## Re2S3Se3Ti (Cm, monoclinic)
r²SCAN+rVV10 results
remark: doubtful: the gap is so narrow that the bands may be inverted
hole conductivity effective mass (directional harmonic mean): 1.553 m_e

## Cu3NbSeTe3 (R3m), Br substituting for Se, 1 in 4
SevenNet-l3i5 (machine-learned potential) results
substitutional energy: 0.38 eV

## NbS2Se2Sn (P-3m1, trigonal), vanadium substitutional on tin, 1 in every 4 substituted
optB88-vdW results
remark: doubtful
spin polarisation in the vicinity of the Fermi level: 27.88 %
total magnetization of the cell: 1.627 Bohr magnetons

## CaMg5Sc4 (P4/mmm, tetragonal), La_Sc center (next to 8 Mg and 6 Sc), 1 in every 16 substituted
r²SCAN+SOC results
electronic density of states near the Fermi level (within about 0.4 eV): 0.956 states/eV per atom

## tricopper germanide (Cu3Ge) (P63/mmc, hexagonal)
HSE06 hybrid DFT results
electronic density of states near the Fermi level (within about 0.4 eV): 0.217 states/eV per atom

## Pu2Pt2In (P4/mbm)
r2SCAN meta-GGA results
remark: not the ground state
electronic density of states near the Fermi level (within about 0.4 eV): 1.228 states/eV per atom
spin polarisation in the vicinity of the Fermi level: 56.93 %
maximum spin magnetic moment on a single atom: 5.010 Bohr magnetons

## La8P3Se5 (R-3m, rhombohedral)
r²SCAN+SOC results
electronic density of states near the Fermi level (within about 0.4 eV): 0.424 states/eV per atom

## Ga5Al3N7P (Cm)
HSE06 hybrid DFT results
theoretical widest gap in the density of states around EF: 0.925 eV
theoretical gap between the highest occupied and lowest unoccupied levels: 0.925 eV

## In2N6Sc3Y (P-3m1, trigonal)
HISS results
theoretical widest gap in the density of states around EF: 2.537 eV
theoretical gap between the highest occupied and lowest unoccupied levels: 2.537 eV

## La2Ni4P3 (I-4m2)
MACE-MPA-0 (machine-learned potential) results
remark: without LO-TO splitting
maximum zone-center phonon frequency (no LO-TO splitting): 348 cm^-1

## Au2Pd (R-3m, rhombohedral)
DFT (PBEsol) results
E_form: -0.05 eV per atom

## KNaPtTe2 (Cmc21), Sb substituting for Te (7-fold site), 1 in 12
r2SCAN meta-GGA results
lattice parameter a: 3.996 Å
b-axis length: 12.26 Å
lattice parameter c: 12.39 Å
mean dopant–neighbour distance over the 2 closest atoms: 2.605 Å
volume change per atom: 0.195 %

## SrO3 (Aea2), (100) surface, 14.7 Å film
r2SCAN meta-GGA results
surface energy σ: 0.55 J/m²

## Cu2MgPtSc4(10-10) slab (R-3m, rhombohedral), 5.4 Å thick film
r²SCAN+D3(BJ)-ATM results
E_vac − EF: 3.35 eV

## Al3As5In2(010) slab (Cm, monoclinic), 8.3 Å thick film
r2SCAN meta-GGA results
VBM depth below vacuum: 5.46 eV

## FePd2Ni7 (P2/m), Co substituting for Pd, 1 in 6
r2SCAN meta-GGA results
substitutional energy: -0.13 eV

## calcium indium oxide (CaIn2O4) (Cmcm, orthorhombic)
r2SCAN meta-GGA results
E_form: -2.25 eV per atom

## SeTe4Zn5(100) slab (I-4m2, tetragonal), 8.5 Å thick film
r²SCAN+SOC results
remark: doubtful: it includes the strain energy of another functional's geometry
surface energy σ: 0.32 J/m²

## GeS2Se2Sn (P21/m, monoclinic), two-dimensional (2D) nanosheet, 2-layer-thick film
HSE06 hybrid DFT results
remark: doubtful
electron band mass: 0.30 m_e

## Al2AuCu3(001) slab (I41/amd, tetragonal), 17.2 Å thick film
r²SCAN+rVV10 results
surface energy σ: 2.03 J/m²

## Y2RhPd (Fm-3m), (110) surface, 9.7 Å film
mBEEF results
E_vac − EF: 3.45 eV

## titanium(II) telluride (TiTe) (Pnma, orthorhombic), (110) surface plane, 9.7 Å thick film
r2SCAN meta-GGA results
average nearest-neighbor distance: 2.692 Å
slab thickness between the outermost nuclei: 9.894 Å
min. internuclear distance: 2.617 Å

## Ag2GeS4Sb (Pmn21, orthorhombic)
HSE06 hybrid DFT results
electronic density of states near the Fermi level (within about 0.4 eV): 0.095 states/eV per atom

## GaPt4Sr2Zn3 (C222, orthorhombic)
r²SCAN+SOC results
electronic density of states near the Fermi level (within about 0.4 eV): 0.327 states/eV per atom

## Ag8Au3 (C2/m, monoclinic)
SevenNet-l3i5 (machine-learned potential) results
bulk modulus B0: 105 GPa

## C7Hf3Nb3Ta (Cm, monoclinic), neutral V_Hf center (site 3 of 3), supercell of 42 atoms
DFT (PBEsol) results
electronic density of states near the Fermi level (within about 0.4 eV): 0.267 states/eV per atom

## ZnCd4S5 (I-4)
DFT (PBEsol) results
E_form: -0.65 eV per atom

## Ga3Al4P6As (R3m), Pb substituting for Ga (next to 4 P), 1 in 9
WC results
remark: doubtful
total magnetization of the cell: 0.001 Bohr magnetons
maximum spin magnetic moment on a single atom: 0.000 Bohr magnetons

## CrTi2MoN4 (P3m1), (11-20) surface, 7.0 Å film
HSE06 hybrid DFT results
remark: doubtful: it includes the strain energy of another functional's geometry
surface energy σ: 2.20 J/m²

## Ba3Sr2In4 (P-3m1), Na substituting for Sr, 1 in 8
PET-MAD-S 1.6 (machine-learned potential) results
substitutional energy: 0.69 eV

## F6RaSn(11-20) slab (R-3, rhombohedral), 7.6 Å thick film
HSE06 hybrid DFT results
remark: doubtful: it includes the strain energy of another functional's geometry
surface energy σ: 0.18 J/m²

## Cd3Mg2SeTe4(11-20) slab (R3m, rhombohedral), 9.0 Å thick film
TASK results
VBM depth below vacuum: 5.87 eV